Compound	Symmetry	System	Theory	Result
Zr3RhPd2Al3	P-62m	-	r²SCAN	lattice constant a 7.089 Å; c lattice constant 3.630 Å; mass density 7.046 g/cc; mean nearest-neighbor separation 2.670 Å; minimum distance between any two atoms 2.543 Å
Ca4La2As3O2	I4/mmm	(101) surface, 13.3 Å film	HSE12s	theoretical VBM–CBM gap 0.00 eV
TlCO2H	-	(001) surface slab, thickness ~9 Å, Se replacing the outermost O atoms	optB88-vdW	theoretical lowest direct band-gap energy E_dir 2.126 eV
tetragonal Al2Ga2InN5	I4mm	-	GGA-PBEsol	c13 157.5 GPa; c33 271.9 GPa; c44 188.1 GPa; polycrystalline Poisson's ratio ν (Hill average) 0.236; longitudinal sound speed in the polycrystalline material 7.825 km s⁻¹; transverse elastic wave velocity in the polycrystal 4.600 km s⁻¹
tetragonal GaAl3Ni4Y8	I4/mmm	-	BEEF-vdW	average DOS within approximately ±0.4 eV of the Fermi level 0.656 states/eV per atom
rhombohedral OsLi4H6	R-3c	-	B3LYP	theoretical largest gap near EF 4.436 eV; theoretical energy separation between the highest filled and lowest empty states 4.436 eV
rhombohedral Ir3Ta2Mg2	R-3m	platinum dopant on an iridium site (PtIr) (11-fold site), substitution level 1/12	r²SCAN	substitutional energy -0.11 eV
Sc5PdNi4	P4/mmm	-	HSE	average DOS within approximately ±0.2 eV of the Fermi level 0.520 states/eV per atom
(101)-oriented tetragonal Ir3Hf2Mg surface	P4/mmm	9.0 Å thin film	mBEEF	work function φ 3.75 eV
Sr2Au3Ga4Bi	C222	Zn substituting for Au (5-fold site), 1 in 9	r²SCAN	substitutional energy 0.76 eV
3R-TiLiS2	R-3m	bromine dopant on a sulfur site (BrS), x_Br = 12.5%	r2SCAN-L	average DOS within approximately ±0.4 eV of the Fermi level 0.582 states/eV per atom
(010)-oriented monoclinic In2Mg surface	Cm	10.0 Å thin film	r²SCAN	surface energy per unit area 0.49 J m⁻²